Computed values

With DFT-r2SCAN, we obtain for TaW2 [P63/mmc] a volume of 17.3 Å³/atom.